Simulation summary

DFT-LDA run on hexagonal wurtzite AlN containing yttrium on 8.33% of cation sites, arranged as whole columns along [0001], zero stress, Al44Y4N48 supercell, homogeneous polarization switching via the layered hexagonal phase finished: c-axis spontaneous polarization, half the polarization change on switching = 128.5 μC/cm²
HSE06 ΔSCF on r²SCAN+rVV10 geometries run on α-cristobalite SiO2(101) surface with 4.9 single silanol groups per nm², N atom (in C2H7NSi; bonded to 2 C and Si; accepting an H bond from O) of the adsorbed product of the step O-SiH(NMe2)2* + H → O-SiH(NMe2)* + HNMe2 (earlier: SiH(NMe2)3 binds at O-H and loses NMe2 as HNMe2), surface coverage 0.61 nm⁻² (remark: not checked against measurements; the product may have lower forms) finished: N 1s core-electron binding energy shift (ΔCEBE) from N attached to 2 C and one Si in gaseous (Me2N)3SiH = 1.05 eV